With r2SCAN, we obtain for a (101)-oriented surface of tetragonal Ca2GaPN4 in I-4 (remark: may be polar) a surface energy σ of 1.46 J m-2.

With r2SCAN+rVV10, we obtain for the (001) surface of ZnAl2Te4 in I-42m (remark: may be polar) a surface energy σ of 0.68 J m-2.